formula & space group & system & measured & theory & result \\
\hline
La$_{3}$Cu$_{3}$BiSb$_{3}$ & R3c & temperature: 300 & - & DFT (r2SCAN) & κ$_{L}$ along c at room temperature (r2SCAN-BTE) 2.43 W/m·K \\
schiavinatoite (NbBO$_{4}$) & - & temperature: 300 & - & DFT (r2SCAN) & κ$_{L}$ along c at room temperature (r2SCAN-BTE) 46.25 W/m·K \\
Cd$_{4}$SnAs$_{2}$Se$_{3}$ & I$\bar{4}$m2 & temperature: 300 & - & DFT (r2SCAN) & κ$_{L}$ along c at room temperature (r2SCAN-BTE) 4.27 W/m·K \\
K$_{6}$Mg$_{3}$As$_{4}$S$_{12}$ & I$\bar{4}$3d & temperature: 300 & - & DFT (r2SCAN) & κ$_{L}$ along c at room temperature (r2SCAN-BTE) 0.37 W/m·K \\
In4SnTe4 & I-4 & temperature: 300 & - & r²SCAN+rVV10 & κ$_{L}$ along c at room temperature (r2SCAN-BTE) 2.32 W/m·K \\
ScGa3HO5 & C2/m & temperature: 300 & - & DFT (r2SCAN) & κ$_{L}$ along c at room temperature (r2SCAN-BTE) 7.61 W/m·K \\
YAg$_{2}$Zn$_{2}$GaTe$_{2}$O$_{12}$ & I4$_{1}$/acd & temperature: 300 & - & DFT (r2SCAN) & κ$_{L}$ along c at room temperature (r2SCAN-BTE) 1.79 W/m·K \\
ordered Ge$_{0.5}$Si$_{0.5}$As & P3m1 & temperature: 300 & - & r²SCAN+D4 & κ$_{L}$ along c at room temperature (r2SCAN-BTE) 2.73 W/m·K \\
Be$_{2}$PN$_{3}$ & Cmc2$_{1}$ & temperature: 300 & - & DFT (r2SCAN) & κ$_{L}$ along c at room temperature (r2SCAN-BTE) 134.28 W/m·K \\
Cs$_{4}$ZnGa$_{2}$SnTe$_{8}$ & Cc & temperature: 300 & - & DFT (r2SCAN) & κ$_{L}$ along c at room temperature (r2SCAN-BTE) 0.17 W/m·K \\
Be$_{4}$GeTe$_{5}$ & P3m1 & temperature: 300 & - & r²SCAN+rVV10 & κ$_{L}$ along c at room temperature (r2SCAN-BTE) 2.35 W/m·K \\
As$_{2}$Te$_{2}$Se & P2$_{1}$ & temperature: 300 & - & r²SCAN+rVV10 & κ$_{L}$ along c at room temperature (r2SCAN-BTE) 0.87 W/m·K \\
ScSbTe$_{3}$ & R3m & temperature: 300 & - & r²SCAN+rVV10 & κ$_{L}$ along c at room temperature (r2SCAN-BTE) 1.12 W/m·K \\
AlF3 & Fd-3m & temperature: 300, grain: 20 & AlF3 (phase not stated): thermal conductivity = 0.31 W/(m K) (cross-plane, 0.194-0.544 um film on sapphire) & DFT (r2SCAN) & κ$_{L}$ along c at room temperature (r2SCAN-BTE) 14.01 W/m·K \\
AcCdPO & P4/nmm & temperature: 300 & - & DFT (r2SCAN) & κ$_{L}$ along c at room temperature (r2SCAN-BTE) 2.65 W/m·K \\
Ag2ZnGeS4 & P-42m & temperature: 300 & - & DFT (r2SCAN) & κ$_{L}$ along c at room temperature (r2SCAN-BTE) 0.70 W/m·K \\
AlSi$_{3}$C$_{3}$N & P3m1 & temperature: 300, grain: 20 & - & DFT (r2SCAN) & κ$_{L}$ along c at room temperature (r2SCAN-BTE) 226.19 W/m·K \\
LaNdRhIrO$_{6}$ & Cm & temperature: 300 & - & DFT (r2SCAN) & κ$_{L}$ along c at room temperature (r2SCAN-BTE) 15.01 W/m·K \\
CaLa$_{2}$Ga$_{4}$As$_{4}$O$_{2}$ & P$\bar{3}$m1 & temperature: 300 & - & DFT (r2SCAN) & κ$_{L}$ along c at room temperature (r2SCAN-BTE) 4.60 W/m·K \\
wurtzite gallium(III) nitride & P6$_{3}$mc & temperature: 300 & thermal conductivity = 200 W/(m K) (along c) & DFT (r2SCAN) & κ$_{L}$ along c at room temperature (r2SCAN-BTE) 232.22 W/m·K; r2SCAN isotope effect P = (κ$_{pure}$ − κ$_{nat}$)/κ$_{nat}$ on the lattice thermal conductivity at room temperature 36.5 % \\
CsSnBi & Pnma & temperature: 300 & - & DFT (r2SCAN) & κ$_{L}$ along c at room temperature (r2SCAN-BTE) 0.14 W/m·K \\
MgSn$_{3}$Se$_{4}$S$_{2}$Cl$_{2}$ & P$\bar{3}$m1 & temperature: 300 & - & r²SCAN+rVV10 & κ$_{L}$ along c at room temperature (r2SCAN-BTE) 0.64 W/m·K \\
ordered Ga$_{0.25}$Al$_{0.75}$N & P$\bar{4}$3m & temperature: 300 & - & DFT (r2SCAN) & κ$_{L}$ along c at room temperature (r2SCAN-BTE) 123.26 W/m·K \\
BeSiAs$_{2}$ & Pmc2$_{1}$ & temperature: 300 & - & DFT (r2SCAN) & κ$_{L}$ along c at room temperature (r2SCAN-BTE) 99.19 W/m·K \\